Simulation summary

Within DFT (PBEsol), intermetallic NiRu (R3̄m) (biaxially strained by +3.6% in the (0001) plane) is found to have a strain component in the direction normal to (0001) of -2.006 %.
HfSiC₂ (R3m) (biaxially strained by -2% in the (0001) plane) was studied in DFT (PBEsol), where its strain component in the direction normal to (0001) equals 1.060 %.